r²SCAN run on CaAu4In5 (C2/m) finished: spectral extent of optical hyperbolicity = 0.00 eV, average imaginary part of the interband relative permittivity (800–2500 nm) = 59
r2SCAN+rVV10 run on TiCuPSe5 (P-1, #2) finished: effective mass of electrons in the layer plane = 1.2 m0, m*_DOS (electrons) = 2.4 m0, conduction-band effective DOS at 300 K = 9.3e+19 per cm³, energy difference between the first and second conduction bands = 0.00 eV, effective mass of holes = 1.4 m0, in-plane hole mass = 0.93 m0
r2SCAN+rVV10 run on TaAg2RbCl8 (P-1, #2) finished: Bader partial charge averaged over Rb sites = 0.88 e, Bader partial charge averaged over Ag sites = 0.61 e, Bader partial charge averaged over Ta sites = 2.59 e, Bader partial charge averaged over Cl sites = -0.59 e
r2SCAN+rVV10 run on RhBa2Sb (Amm2, #38) finished: D_calc = 6.20 g/cc
r²SCAN run on ZrY2CaN4 (P2/m, #10) finished: bulk modulus = 174 GPa
r2SCAN+rVV10 run on C15H13NO (Cc) finished: b-axis hole effective mass = 2.0 m0, hole effective mass along the a axis = 2.9 m0
r2SCAN+rVV10 run on HgIn2PaBr6 (C2) finished: NN Hg–In separation = 2.72 angstrom, NN Pa–Br separation = 2.76 angstrom
r²SCAN run on NiCa2Si (Amm2, #38) finished: average imaginary part of the interband relative permittivity (800–2500 nm) = 17
r2SCAN+rVV10 run on K2GeTe4 (P21/c) finished: formation energy relative to the convex hull = 5 meV per atom, cohesion energy = 2.93 eV atom⁻¹, D_calc = 4.28 g/cc, formation enthalpy with spin-orbit coupling = -0.652 eV atom⁻¹; vs measured: K2GeTe4 (monoclinic): density = 4.23 g/cm³ (directly measured)
r²SCAN run on Ga3RuMg2 (P6_3/mmc, #194) finished: formation energy from the elements = -0.29 eV atom⁻¹
r2SCAN+rVV10 run on Cs2SiTe2Se (C2/m) finished: cell volume per atom = 41.6 Å³ per atom
r²SCAN run on CrVB (Cmcm, #63) finished: closest B–B contact distance = 1.77 angstrom, NN V–B separation = 2.22 angstrom, NN Cr–B separation = 2.29 angstrom
r²SCAN run on ZnAu2 (I4/mmm, #139) finished: shear modulus of elasticity = 16.7 GPa, E = 48.1 GPa, Poisson's coefficient ν = 0.44, D_calc = 15.6 g/cc, inverse volume compressibility = 140 GPa, universal anisotropy index A^U = 14
r²SCAN run on HfKF5 (Immm, #71) finished: formation energy from the elements = -3.79 eV atom⁻¹
r²SCAN run on InPd4Ni (C2/m, #12) finished: stiffness coefficient c44 = 41.5 GPa, stiffness coefficient c55 = 43.7 GPa, stiffness coefficient c66 = 53.7 GPa, stiffness coefficient c15 = 21.5 GPa, stiffness coefficient c25 = -30.0 GPa, stiffness coefficient c35 = -2.7 GPa
r2SCAN+U shifted to the HSE06 gap run on calcium manganese diphosphate (P-1, #2) finished: n(589 nm, E nearly ⊥ ac) = 1.68, principal refractive index at 589 nm (4° from a) = 1.69, principal refractive index at 589 nm (axis inclined 9° to c) = 1.70